First-principles data

SnZnO$_2$ (space group P4mm, tetragonal) | LDA+U | calculated direct gap E$_g$,dir 1.792 eV